Computed values

Formula, Functional, Remark, Activation barrier from the adsorbed reactant [eV], Energy of the transition state relative to the gas-phase reactant [eV]
the reaction CO* → C* + O* on Ni-terminated δ-Ni2Si(100) (axes b < a < c), optB88-vdW//rev-vdW-DF2, the same calculation in rev-vdW-DF2 missed its lab check; the surface itself rearranges; a much lower path may exist, 2.23, 0.45